With r²SCAN, we obtain for Rh on C's site in Si2CN4 (space group Aea2) a shortest Rh–N bond length, q = +1 of 1.68 Å, a rhodium displacement from the lattice site in the +1 charge state of 0.86 Å, a shortest Rh–N bond length, q = -2 of 1.78 Å, a rhodium displacement from the lattice site in the -2 charge state of 1.24 Å, a shortest Rh–N bond length, q = -3 of 1.84 Å and a rhodium displacement from the lattice site in the -3 charge state of 1.26 Å.